{"formula": "Si vacancy with added 2 H near the interface of HfO2/SiO2 on Si0.75Ge0.25(001) strained to Si", "case": "3.1 Å into Si₀.₇₅Ge₀.₂₅ from interface 1 (top (001) face of Si₀.₇₅Ge₀.₂₅, in contact with SiO₂)", "xc": "HSE06", "remark": "one site in one model", "net spin moment (charge state -2) [μB]": 0.00}
{"formula": "N-decorated O vacancy near the interface of amorphous HfO₂ on amorphous In₂O₃", "case": "d_int = 5.4 Å (in a-HfO₂, from interface #1)", "xc": "HSE06", "remark": "one site in one model", "net spin moment (charge state 0) [μB]": 1, "length of the N atom's shortest bond, to Hf (charge state 0) [Å]": 2.02, "intrinsic atomic orbital (IAO) charge of the N atom (charge state 0) [e]": -0.64, "largest Hirshfeld spin of one atom, on N (charge state 0) [μB]": 0.73}
{"formula": "silicon vacancy close to the Si(001)/Si₄O₅N₂ interface", "case": "1.8 Å on the Si side of interface 2, site bonded to 4 Si atoms", "xc": "HSE06", "remark": "one site in one model", "net spin moment (charge state -1) [μB]": 1, "shortest distance across the vacancy, Si-Si (charge state -1) [Å]": 3.33, "largest Hirshfeld spin of one atom, on Si (charge state -1) [μB]": 0.31}
{"formula": "interstitial H near the interface of amorphous Al2O3 on amorphous SiO2", "case": "2.1 Å into the amorphous Al2O3 from interface 1, bonded to 1 O at charge +1, bonded to 2 Al at charge -1", "xc": "HSE06", "remark": "one site in one model", "net spin moment (charge state 0) [μB]": 1, "intrinsic atomic orbital (IAO) charge of the H atom (charge state 0) [e]": 0.08, "largest Hirshfeld spin of one atom, on H (charge state 0) [μB]": 0.52}
{"formula": "a regular Si-Si bond with added O near the interface of SiO2 on Si(001) (model 3)", "case": "1.6 Å into the Si from interface 1", "xc": "HSE06", "remark": "one site in one model; the defect moves or rebonds away from this site", "net spin moment (charge state +2) [μB]": 0.00, "length of the O atom's shortest bond, to Si (charge state +2) [Å]": 1.681, "intrinsic atomic orbital (IAO) charge of the O atom (charge state +2) [e]": -0.82}
{"formula": "Cu on S's site in free-standing monolayer 2H-MoS2", "xc": "HSE06", "remark": "such sites, shapes and spins missed their lab check", "net spin moment (charge +1) [μB]": 0.0, "distance from the Cu atom to its nearest neighbour, Mo (charge +1) [Å]": 2.66, "Bader charge of the Cu atom (charge +1) [e]": 0.18, "net spin moment (charge 0) [μB]": 1, "distance from the Cu atom to its nearest neighbour, Mo (charge 0) [Å]": 2.64, "Bader charge of the Cu atom (charge 0) [e]": 0.16}
{"formula": "HfO₂/SiO₂/Si(110)", "case": "Si dangling bond (backed by three Si, a centre of the Pb family) near the interface, in the silicon layer, 0.9 Å away from interface 4 with SiO₂, bottom (110) face", "xc": "HSE06", "remark": "one site in one model", "net spin moment (charge state +1) [μB]": 0.00, "length of the Si atom's shortest bond, to Si (charge state +1) [Å]": 2.284, "intrinsic atomic orbital (IAO) charge of the Si atom (charge state +1) [e]": 0.16}
{"formula": "substitutional P on the S site in freestanding 1T-ZrS₂ monolayer", "xc": "HSE06", "remark": "such sites, shapes and spins missed their lab check", "net spin moment (charge 0) [μB]": 1, "distance from the P atom to its nearest neighbour, Zr (charge 0) [Å]": 2.60, "Bader charge of the P atom (charge 0) [e]": -0.95, "net spin moment (charge -1) [μB]": 0.0, "distance from the P atom to its nearest neighbour, Zr (charge -1) [Å]": 2.52, "Bader charge of the P atom (charge -1) [e]": -1.24}
{"formula": "substitutional hafnium (Hf_Ga) with additional hydrogen near the a-Al₂O₃/a-InGa₃Zn₂O₈ heterointerface", "case": "d_int = 2.2 Å (in a-InGa₃Zn₂O₈, from interface #1)", "xc": "HSE06", "remark": "one site in one model", "net spin moment (charge state +2) [μB]": 0.00}
{"formula": "oxygen vacancy (V_O) close to the interface between amorphous Al₂O₃ and amorphous InGaZnO₄", "case": "a-InGaZnO₄ side, 2.5 Å from interface 2, local coordination 1 Ga + 2 In + 1 Zn", "xc": "HSE06", "remark": "one site in one model", "net spin moment (charge state 0) [μB]": 0.00, "shortest distance across the vacancy, Ga-In (charge state 0) [Å]": 2.69}
{"formula": "Si dangling-bond centre with three Si neighbours near the interface of SiO₂ and Si₀.₇₅Ge₀.₂₅(001) strained to Si", "case": "Si₀.₇₅Ge₀.₂₅ side of interface 2, d = 0.8 Å", "xc": "HSE06", "remark": "one site in one model", "net spin moment (charge state +1) [μB]": 0.00, "length of the Si atom's shortest bond, to Si (charge state +1) [Å]": 2.31, "intrinsic atomic orbital (IAO) charge of the Si atom (charge state +1) [e]": 0.24}
{"formula": "an extra Cu atom in amorphous Si2N2O", "case": "charge -1, mean over cells' lowest sites", "xc": "r²SCAN", "remark": "a learned potential made the glass; the guest binds to a flaw of the glass in some cells", "net spin moment [μB]": 0}
{"formula": "isolated Au atom on defective free-standing ML 1T-HfS₂ (one V_S, upper S sublayer)", "case": "adsorption geometry, approach from the underside", "xc": "r2SCAN+rVV10", "remark": "the spin state depends on the k-mesh", "net spin moment [μB]": 1}
{"formula": "single F adatom on a freestanding 1T-SnSe₂ monolayer", "xc": "HSE06", "remark": "the same atoms are lower as another defect; such sites, shapes and spins missed their lab check", "net spin moment (charge -1) [μB]": 0.0, "distance from the F atom to its nearest neighbour, Sn (charge -1) [Å]": 1.94, "height of the F atom above the sheet's outer atomic plane (charge -1) [Å]": 2.40, "Bader charge of the F atom (charge -1) [e]": -0.75}
{"formula": "a C dangling bond (backed by three C, a C on a Si site of the top layer) with added Cl near the interface of SiO2 on the polar faces of 4H-SiC (model 4)", "case": "1.1 Å into the 4H-SiC from interface 1, the Si face, (0001), of 4H-SiC against SiO2", "xc": "HSE06", "remark": "one site in one model", "net spin moment (charge state 0) [μB]": 0.00, "length of the Cl atom's shortest bond, to C (charge state 0) [Å]": 1.794, "intrinsic atomic orbital (IAO) charge of the Cl atom (charge state 0) [e]": -0.03}
{"formula": "W on Se's site in free-standing monolayer WSe2 (2H) under 2% biaxial tension", "xc": "HSE06", "remark": "such sites, shapes and spins missed their lab check", "net spin moment (charge +2) [μB]": 0.0, "net spin moment (charge +1) [μB]": 1, "net spin moment (charge 0) [μB]": 0.0, "net spin moment (charge -1) [μB]": 1}
{"formula": "one W adatom on free-standing monolayer 1H-MoS₂ with one Mo replaced by Nb", "case": "most stable binding configuration", "xc": "r2SCAN+rVV10", "remark": "a lower state that displaces an atom of the sheet isn't counted", "net spin moment [μB]": 1}
{"formula": "oxygen vacancy after S addition in the near-interface region of Al₂O₃ (amorphous) on In₂O₃(001) (bixbyite)", "case": "d_int = 0.1 Å (in a-Al₂O₃, from interface #1)", "xc": "HSE06", "remark": "one site in one model", "net spin moment (charge state +1) [μB]": 1, "length of the S atom's shortest bond, to Al (charge state +1) [Å]": 2.27, "intrinsic atomic orbital (IAO) charge of the S atom (charge state +1) [e]": -0.10, "largest Hirshfeld spin of one atom, on S (charge state +1) [μB]": 0.45}
{"formula": "OH incorporated substitutionally on the selenium sublattice of a free-standing InSe monolayer", "xc": "HSE06", "remark": "such sites, shapes and spins missed their lab check", "net spin moment (charge +1) [μB]": 0.0, "net spin moment (charge 0) [μB]": 1, "net spin moment (charge -1) [μB]": 0.0}
{"formula": "an O vacancy with added H near the interface of amorphous Al2O3 on amorphous In3GaZn2O8", "case": "0.4 Å into the amorphous Al2O3 from interface 2", "xc": "HSE06", "remark": "one site in one model; the passivant doesn't stay bonded at the defect", "net spin moment (charge state +2) [μB]": 1, "length of the H atom's shortest bond, to O (charge state +2) [Å]": 0.978, "intrinsic atomic orbital (IAO) charge of the H atom (charge state +2) [e]": 0.37, "largest Hirshfeld spin of one atom, on Al (charge state +2) [μB]": 0.29}
{"formula": "C on Sn's site in free-standing monolayer 1T-SnS2", "xc": "HSE06", "remark": "such sites, shapes and spins missed their lab check", "net spin moment (charge 0) [μB]": 0.0, "distance from the C atom to its nearest neighbour, S (charge 0) [Å]": 1.72, "Bader charge of the C atom (charge 0) [e]": -0.47, "net spin moment (charge -1) [μB]": 1, "distance from the C atom to its nearest neighbour, S (charge -1) [Å]": 1.72, "Bader charge of the C atom (charge -1) [e]": -0.48}
{"formula": "interstitial H near the interface of Hf₀.₅Zr₀.₅O₂/SiO₂ on Si(001)", "case": "1.4 Å into the amorphous Hf0.5Zr0.5O2 from interface 3, the second interface of SiO2 with Hf0.5Zr0.5O2, bonded to 1 O at charge +1, bonded to 1 Hf + 1 Zr at charge -1", "xc": "HSE06", "remark": "one site in one model", "net spin moment (charge state +1) [μB]": 0.00, "length of the H atom's shortest bond, to O (charge state +1) [Å]": 0.976, "intrinsic atomic orbital (IAO) charge of the H atom (charge state +1) [e]": 0.39}
{"formula": "model 2 of an O vacancy with added 2 H near the a-SiO₂/a-InGaZnO₄ interface", "case": "d_int = 0.4 Å (in a-SiO₂, from interface #1)", "xc": "HSE06", "remark": "one site in one model; the passivant doesn't stay bonded at the defect; its depth differs with its charge", "net spin moment (charge state +4) [μB]": 0.00}
{"formula": "one F atom on free-standing monolayer 1H-MoS2 with O in place of one S of the upper face", "case": "at the TS for diffusion through the layer", "xc": "RPBE-D3(0) on r2SCAN+rVV10 geometries", "net spin moment [μB]": 1}